Computed values

PBE+D3 run on GaAlP2 in P3m1, neutral Ga monovacancy, vs. pure elements, 36 atoms/cell (remark: doubtful: it includes the strain energy of another functional's geometry) finished: formation energy = 4.44 eV
r2SCAN meta-GGA run on Ni3AuIn2 in I4mm, (100) facet, 7.8 Å slab (remark: doubtful: it includes the strain energy of another functional's geometry) finished: surface energy = 1.20 J/m²
GGA-PBEsol run on O3-KCrS2, K-site Sr, x_Sr = 14.3% (remark: doubtful: the moment doesn't fit the electron count, so bands are partly filled on this k-mesh) finished: net spin moment of the cell = 20.21 μB, largest spin moment on one atom = 2.668 μB
DFT-LDA run on B2NP in R3m, B-site Ge (next to 1 N), 1-in-26 replacement (remark: doubtful: it includes the strain energy of another functional's geometry) finished: substitution energy = 5.57 eV